ωB97X-D3(BJ) predicts that the gas-phase protolysis of Rh(hfac)(CO)2 by HCl to RhCl(CO)2 + H(hfac) (Hhfac: hexafluoroacetylacetone (enol), hfac: hexafluoroacetylacetonate) has a Rh-Cl bond length in the first product (bond formed by the reaction) of 2.24 Å, a MBO of the newly formed Rh–Cl bond in product 1 of 0.84, a net atomic charge of Rh in the first product by Hirshfeld partitioning of 0.27 e, a length of the newly formed H–O bond in the second product of 0.99 Å and a Mayer bond order of the new H-O bond in the second product of 0.88.
PBEsol on HSE06 geometries gives a boron–boron defect pair (B_Si–B_C) in 3C-silicon carbide (3C polytype, charge -1, spin 1/2, about C3v symmetry, nucleus: Si with 3 C at 1.89 to 1.92 Å and 1 B at 1.93 Å, 1.93 Å from the atom with the most spin, mean of 3 alike) a local spin population from Voronoi analysis of 0.013 electrons.
rev-vdW-DF2 gives a bilayer of GaSe-type GaInTe2 (Te-Ga-In-Te from the bottom) in AbbA AccA stacking (sites lettered from the bottom, anions in capitals) (remark: not checked against measurements) a Δφ (electrostatic potential in vacuum, above minus below) of -130.4 mV.
PBEsol gives In diffusion along the coincidence interface of Cu(111) with Ru(0001) (matched at 13:12 surface cells, rotated by 16.1°, Ru strained by -2.7% and -2.7%) (remark: the same calculation in r2SCAN missed its lab check; an idealized interface) a relative stability of substitutional In (energy above the lowest-energy In state there) of 0.00 eV and a relative stability of the In_Cu–V_Cu pair (energy above the most stable In state there) of 0.63 eV.
PBEsol ΔSCF on HSE06 geometries gives an O atom (bonded to 2 Si at 1.62 to 1.63 Å with an angle of 129°; 4.1 Å from the defect's centre; 2.1 Å into the amorphous SiO2 from the interface) at an O dangling bond (backed by one Si) with added CH3 (charge 0; 4.8 Å into the amorphous SiO2 from the interface) in a stack of SiO2 on Si(001) (remark: atoms' shifts narrowly missed their lab check; one small model of the interface) an oxygen 1s binding energy minus its average over the interior of the amorphous SiO2 lacking the defect of -0.59 eV, an initial-state contribution to the O 1s core-level shift relative to the mean line position inside defect-free amorphous SiO2 of -0.03 eV and a core-hole screening part of the oxygen 1s XPS peak shift from the mean position inside the defect-free amorphous SiO2 layer of -0.56 eV.
r2SCAN on HSE06 geometries gives Co on Hf's site in HfSiO4 (I41/amd) (charge +1, spin 3, about C1 symmetry, nucleus: O with 1 Si at 1.64 Å, 1 Co at 1.93 Å and 1 Hf at 2.28 Å, 1.93 Å from the atom with the most spin) (remark: a lower, rearranged state exists; the ground state is unsure; in a test radical the isotropic part was over 25% off the all-electron value) an isotropic ¹⁷O hyperfine constant A_iso of -18.3 MHz and an anisotropic ¹⁷O hyperfine coupling constant b (A∥ = a + 2b) of -1.77 MHz.
DD-PBE0 + transition-state theory with r2SCAN prefactors gives interstitial H in amorphous In-Ga-Zn oxide (In:Ga:Zn = 4:1:1) (mean over samples) (remark: a learned potential made the glass; the activation energy is too high, to judge by measurements) a trap-limited defect diffusivity at 100 °C as log10(D in cm²/s), E_F at the CBM, trapping in charge state -1 of -18.9, a trap-limited defect diffusivity at 200 °C as log10(D in cm²/s), E_F at the CBM, trapping in charge state -1 of -15.2 and a trap-limited defect diffusivity at 300 °C as log10(D in cm²/s), E_F at the CBM, trapping in charge state -1 of -12.8.
ωB97M-V/SMD//B3LYP-D4 gives the second intermediate in the aqueous cleavage of the Si-Si bond of Si(OH)F-Si on an edge of a ten-atom cage cut from silicon and capped with H, as on a (100) face (a cluster model of silicon) by OH⁻ with N(CH3)4⁺ (3 further explicit waters, etchant at 1 mol/L, its parts already together, associative path; at this point: with the bond broken and a new group on the center) a q_IAO(central Si) of 1.59 e and an IAO charge on the leaving Si of -0.41 e.